{"formula": "non-crystalline In–Ga–Zn oxide with [In]:[Ga]:[Zn] = 1:3:6", "case": "O atom (bonded to 1 In, 1 Ga and 1 Zn at 1.80 to 2.06 Å), quenched structure 3, no defects", "xc": "HSE06 on r2SCAN geometries", "remark": "such values missed their lab check; a learned potential made the glass", "quadrupole coupling C_Q of ¹⁷O [MHz]": 4.65}
{"formula": "non-crystalline In–Ga–Zn oxide with [In]:[Ga]:[Zn] = 2:1:1", "case": "O atom (bonded to 2 In and 1 Ga; 3.14 Å from the defect) at an O vacancy holding one H (charge -1; as H on metal; the missing O was bonded to 2 Ga and 1 Zn; nearest metals Ga at 1.7 Å, Ga at 1.9 Å, Zn at 2.4 Å, Ga at 2.6 Å and Ga at 3.7 Å)", "xc": "r²SCAN", "remark": "such values missed their lab check; a learned potential made the glass; the structure isn't a minimum in HSE06; metals trap two of the electrons, and in HSE06 such forms are almost never as stable as charge +1", "quadrupole coupling C_Q of ¹⁷O [MHz]": 4.67, "field-gradient asymmetry η": 0.58}
{"formula": "underdense amorphous InGaZnO4 of density 4.75 g/cm³", "case": "O atom (bonded to 1 In, 1 Ga and 1 Zn at 1.81 to 2.09 Å), quenched structure 2, no defects", "xc": "LAK on r2SCAN geometries", "remark": "such values missed their lab check; a learned potential made the glass", "quadrupole coupling C_Q of ¹⁷O [MHz]": 5.25}
{"formula": "non-crystalline In–Ga–Zn oxide with [In]:[Ga]:[Zn] = 3:1:2", "case": "O atom (bonded to 3 In at 2.03 to 2.20 Å), quenched structure 6, no defects", "xc": "r2SCAN with semicore states", "remark": "such values missed their lab check; a learned potential made the glass", "quadrupole coupling C_Q of ¹⁷O [MHz]": 3.02}